[r2SCAN on HSE06 geometries] h-BN (P6₃/mmc, no. 194), Si(B)-V(N) complex, at the measured lattice, charge -1, spin 1/2, about C2 symmetry, nucleus: B with 3 N at 1.43 to 1.47 Å, 3.02 Å from the atom with the most spin, mean of 2 alike (remark: in a test radical the isotropic part was over 25% off the all-electron value): ¹¹B isotropic HFCC = 3.46 MHz, ¹¹B anisotropic hyperfine constant b (A∥ = a + 2b) = 0.66 MHz